GaInZnO4 in #160, vanadium substituting for indium, ordered cell, q = +2, no phonon-electron scattering, isotropic average by r2SCAN + T-matrix and Boltzmann transport (remark: this method missed its lab check on dopants that give free carriers; the defect's scattering is probably a little low; the change in the bonds probably reaches beyond the atoms calculated; the real, disordered material conducts heat much less well) → κ_L at 300 K with 1 × 10¹⁷ defects/cm³ 24.8 W m-1 K-1, lattice thermal conductivity (LTC) with 1 × 10^18 defects/cm^3 at T = 300 K 24.6 W m-1 K-1, κ_lat(300 K) at a defect concentration of 1×10¹⁹ cm⁻³ 23.7 W m-1 K-1, lattice thermal conductivity (LTC) with 1 × 10^20 defects/cm^3 at T = 300 K 18.7 W m-1 K-1, κ_L at 300 K with 1 × 10²¹ defects/cm³ 10.0 W m-1 K-1
O-precovered Ru(0001) (0.25 ML, hcp sites, 2×2), C atom (in C3H9Si; bonded to 3 H and Si; one of 3 alike) of the adsorbed product of the step SiMe3(NMe2) → SiMe3* + NMe2*, θ = 0.99 nm⁻² by r2SCAN on r2SCAN+rVV10 geometries (remark: the product may have lower forms) → ground-state partial charge on C from Bader analysis -0.78 e, range of initial-state C 1s core-level shifts among like atoms (max − min) 0.16 eV
non-crystalline SiO2 with 4.1 surface OH groups per square nanometer, reaction [C5H15N2Si]* + Ru(tmm)(CO)3 → [C5H15N2Si]Ru(tmm)(CO)2* + CO (Ru(tmm)(CO)3 = tricarbonyl(trimethylenemethane)ruthenium) at a full inhibitor layer of tris(dimethylamino)(methyl)silane (bound by SiMe(NMe2)3 + H* → SiC5H15N2* + C2H7N; 1.4 per nm²), 1.45 nm² supercell, gas pressure 10 Pa by transition-state theory on HSE06-D3(BJ)//r2SCAN+rVV10 (remark: not checked against measurements; an unconfirmed saddle; one patch of a glass that a learned potential made; the slab has a lower form; with estimated vibrations) → log10 of the rate constant from the adsorbed state in s⁻¹ at 250 °C -8.5
non-crystalline HfO2 with 6.7 surface OH groups per square nanometer, reaction O-H* + Hf(NMe2)4 → O-Hf(NMe2)3* + HNMe2 (Hf(NMe2)4 = tetrakis(dimethylamido)hafnium) at a full inhibitor layer of hexanethiol (bound by HexSH + OH* → C6H13S* + H2O; 4.2 per nm²), less one molecule per cell,, 1.19 nm² supercell by rev-vdW-DF2//r2SCAN+rVV10 (remark: not checked against measurements; one patch of a glass that a learned potential made) → final-state energy with products adsorbed, relative to reactants at infinite separation 0.56 eV
otherwise uncovered (001) face of silicon in its 2×1 reconstruction, band of the bend of SiH bonded to Ge and two Si (the lower in wavenumber of 2 such; one mode per cell) at the reacting site before the step H* + Cl* → HCl(g) (at the two atoms of one dimer (Si-H and Ge-Cl)), cell area 2.4 nm² by r2SCAN+rVV10 (remark: not checked against measurements; this method's intensities are noisy on Si and Ge, and weak ones by twofold or more) → integrated IR absorption intensity per cell, polarised along the surface normal 0.1 km/mol
bare Mo(110) slab, reaction Hf(OiPr)4 → Hf(OiPr)3* + OiPr* (Hf(OiPr)4 = tetraisopropoxohafnium), 1.54 nm² supercell by r2SCAN+rVV10 (remark: this method missed its lab check on barriers) → surface reaction barrier starting from the adsorbed state 0.50 eV, transition-state level, with the zero of energy at the separated reactants -3.23 eV
bare W(110), reaction [C4H10O3Si]H* + MoCl5 → [C4H10O3Si]MoCl4* + HCl at a full inhibitor layer of butyltrihydroxysilane (bound by Si(nBu)(OH)3 → SiC4H11O3* + ½ H2; 5.4 per nm²), 1.48 nm² cell, gas at 10 Pa by transition-state theory on optB88-vdW//r2SCAN+rVV10 (remark: not checked against measurements; each molecule is taken to wait as the bound ion; from a constrained structure, not a true saddle; the adsorbed precursor is ionized, so this holds only at about one per cell; with estimated vibrations) → Arrhenius activation energy referenced to the adsorbed state at 400 °C 2.45 eV, log10 of the rate constant from the adsorbed state in s⁻¹ at 400 °C -7.0
dissociation step *CNH2 → *NH2 + *C on the Si-terminated (10-12) facet of NbSi2 by harmonic transition-state theory on RPBE//rev-vdW-DF2 → log10 k_b (s⁻¹ per site, unit coverages) at 300 °C -1.7